Calculated properties

CaAcSb2 (P6_3/mmc); HSE06 hybrid DFT; calculated least direct gap: 0.90 eV
Tl4RaSe7 (Pc); r²SCAN+rVV10; net magnetic moment: 0.0 μB/atom
Ag6Sn3Ge4Si3P12 (R3); HSE06 hybrid DFT; calculated band gap: 0.6 eV
Na8Al4Ta3NbO20 (P2_1/m); r2SCAN meta-GGA; calculated band gap: 2.8 eV
Pd6AuSb (Fm-3m), spin-orbit: if heavy; the Boltzmann equation for a metal (r²SCAN, scaled by Ziman's formula, with PBEsol's spin-orbit correction); phonon-limited resistivity at 77 K by Ziman's formula: 5.06 μΩ cm
InGaSe2 (P-6m2); r²SCAN+rVV10; volume: 27 Å³/atom
MnGeN2 (I-42d); r2SCAN meta-GGA; largest atomic moment: 3.81 μB; magnetisation: 0.00 T; lead of parallel spins over the best other order: -296 meV per magnetic atom; vs measured: MnGeN2 (phase not stated): ordered moment 4.8 μB (for Mn, 4.2 K)
Y3Sc2Ga3O12 (yttrium scandium gallium garnet) (Ia-3d), temperature: 300; Boltzmann equation in PET-MAD, on a structure that the potential relaxed and DFT didn't; mean lattice thermal conductivity at 300 K by the Boltzmann equation in a learned potential: 6.70 W/(m K); lattice thermal conductivity in its best direction at 300 K by the Boltzmann equation in a learned potential: 6.70 W/(m K); lattice thermal conductivity in its worst direction at 300 K by the Boltzmann equation in a learned potential: 6.70 W/(m K); ratio of the best direction's lattice thermal conductivity to the worst's at 300 K by the Boltzmann equation in a learned potential: 1.00; mean lattice thermal conductivity with one isotope of each element at 300 K by the Boltzmann equation in a learned potential: 6.71 W/(m K); mean width of the phonons, as a share of their frequency, at 300 K by the Boltzmann equation in a learned potential: 1.70 %; vs measured: thermal conductivity 8.3 W/(m K) (garnet, single crystal, 300 K, undoped)
Rh3Sn2Si(10-11) slab (P-62m); r2SCAN meta-GGA; work function: 4.6 eV
MgAlBO4 (Imma); DD-RSH-CAM; calculated band gap: 8.7 eV
Cs2SnO3 (cesium stannate) (C2/m), (010)-oriented surface; r2SCAN meta-GGA; ionization energy: 5.0 eV
CdSb2O4 (P21/m); r²SCAN+rVV10; net magnetic moment: 0.0 μB/atom
KGeNbO5 (Pnma); r²SCAN+rVV10; largest acousto-optic figure of merit for longitudinal sound: 3.00 10⁻¹⁵ s³/kg; largest Brillouin figure n⁷p²/ρv: 113 10⁻⁹ m² s/kg; change of the mean refractive index with pressure: 5.37 10⁻³ per GPa; largest stress-optic coefficient: 4.87 per TPa
Ti4C3 (Cmmm), spin-orbit: if heavy; r2SCAN meta-GGA; logarithmic mean energy of the phonons that couple: 44.1 meV; product of λ and the phonons' mean square energy in r2SCAN, with any correction for spin-orbit coupling: 887 meV²
TiTaCN (P4/mmm); r2SCAN meta-GGA; calculated band gap: 0.0 eV
Pa2Fe3Co (Cmcm); r2SCAN meta-GGA; density: 12.35 g/cm³; energy above competing phases: 22 meV/atom; cohesive energy: 5.32 eV/atom; states at Fermi level: 0.95 per eV per atom